When a neutral hafnium-site vacancy in ordered Hf₀.₂₅Zr₀.₅Ti₀.₂₅Si (space group Pm) (32-atom cell) is calculated with DFT (r2SCAN), the mean outward shift of the defect site's first shell of neighbours is -0.049 Å and the largest shift of a host atom is 0.079 Å.
We ran DFT (r2SCAN) on ScCuSTe (space group Pmm2) and found that its lattice constant a is 4.033 Å, its lattice constant b is 4.802 Å and its lattice constant c is 4.488 Å.